First-principles data

Crystal, Symmetry, Functional, Magnetic moment [μB per atom]
trigonal Hf3AsN3, P-31m, HSE06, 0.00
orthorhombic CuRhRa, Imma, PBEsol, 0.00